DFT results

Task: estimate the DFT-LDA result for the (100) surface of As2 Hf1 Ni1 [P4/nmm, tetragonal] (5.7 Å slab).
Answer: DOS near EF (about ±0.2 eV) 0.599 states/eV per atom